First-principles data

calcium hafnate (CaHfO3) [P4mm, tetragonal] | r²SCAN | Hf quadrupolar coupling constant CQ (absolute value) 391 MHz | highest NQR transition frequency for Hf 83.7 MHz
C18H14Cl4CuN4O10 [P-1, triclinic] | r²SCAN+rVV10 | DOS effective mass md* of the conduction band 16 m₀ | 300 K effective density of conduction-band states NC 1.7e+21 cm⁻³ | CB1–CB2 separation within the CBM spin channel 0.06 eV | ΔE from CBM to opposite-spin CBM 0.05 eV | effective mass (holes) 7.0 m₀ | density of states effective mass of holes 6.4 m₀
sodalite-type Mg4P6N12S | r²SCAN | average Bader volume of Mg 5.6 Å^3 | average Bader volume of P 3.4 Å^3 | average Bader volume of N 16.7 Å^3 | average Bader volume of S 41.0 Å^3
FrF3 [P212121, orthorhombic] | r²SCAN shifted to the HSE06 gap | refractive index in the long-wavelength limit 1.74 | ε∞ 3.01 | refractive index at a wavelength of 589 nm 1.81 | long-wavelength refractive-index anisotropy 0.337 | birefringence at a wavelength of 589 nm 0.408 | Abbe's number 13
C14H8N6O4Pb [P21212, orthorhombic] | r²SCAN+rVV10 shifted to the HSE06 gap | E_onset (direct absorption, α = 1/μm) 3.00 eV | calculated energy difference ΔE (absorption onset minus band gap) 0.02 eV | E_onset (direct absorption, α = 10/μm) 3.50 eV | optical absorption coefficient for vertical transitions at a wavelength of 589 nm 0.00 per μm | ideal solar conversion efficiency of a 0.5 micron thick PV cell without phonon-assisted absorption 4.5 %
Na2Al2ZrS6 [C2/m, monoclinic] | r²SCAN + SOC | valence-band spin splitting 0.00 meV | valence-band linear Rashba/Dresselhaus spin-splitting coefficient 0.00 eV Å | conduction-band spin splitting Δc 0.00 meV | SOC-induced spin-splitting parameter α (conduction band) 0.00 eV Å
Ti4Co4Ge7 [I4/mmm, tetragonal] | r²SCAN | Vzz at the Co nucleus -2.85 ×10²¹ V/m² | EFG asymmetry (Co) 0.42 | Co quadrupolar coupling constant CQ (absolute value) 28.9 MHz | highest NQR transition frequency for Co 6.09 MHz
SrAu3Al4 [P4/mmm, tetragonal] | r²SCAN | first-neighbor distance r(Au–Al) 2.59 Å | first-neighbor distance r(Sr–Au) 3.36 Å